| crystal | symmetry | system | theory | remark | result |
|---|---|---|---|---|---|
| SbAlNAs | #156 | - | SCAN | doubtful: it includes the strain energy of another functional's geometry | enthalpy of formation -0.01 eV atom⁻¹ |
| SnSi3 | P3m1 | - | WC | - | average volume per atom 23.7 Å³/atom |
| K2Cu2MnCdS4 | P-4m2 | 2 + 2 superlattice | PBEsol | - | enthalpy of formation -0.68 eV atom⁻¹ |
| Co2PdPtNi2 | #156 | superlattice with a 1 + 1 repeat | PET-OMat-S (machine-learned potential) | - | second-order elastic constant C44 73.82 GPa |